Computed values

formula & symmetry & method & minimum optical phonon frequency ω$_{min}$ at the Γ point (imaginary modes negative) [1/cm] \\
\hline
Co3Al2Ge & Cmmm & DFT-HSE06 & 143.5 \\
Ti$_{2}$RuZn & P4/mmm, No. 123 & rev-vdW-DF2 & 150.5 \\
CdZn3Te4 & P-43m & DFT-r2SCAN & 46.26 \\
Mg$_{2}$PbSe$_{4}$ & I$\bar{4}$2m, No. 121 & DFT-r2SCAN & 66.22 \\